We ran r2SCAN+rVV10 on CuNi2Ti5 (I4/mmm, #139) (remark: doubtful: the cell and its end members may not have kept one structure) and found that its Ti5Ni3–Ti5Cu3 mixing energy (Im-3m endmembers as reference) is 4.993 meV/atom.
We ran DFT (r2SCAN) on Cu2NiTi5 (I4/mmm, #139) (remark: doubtful: the cell and its end members may not have kept one structure) and found that its Ti5Ni3–Ti5Cu3 mixing energy (Im-3m endmembers as reference) is 4.510 meV/atom.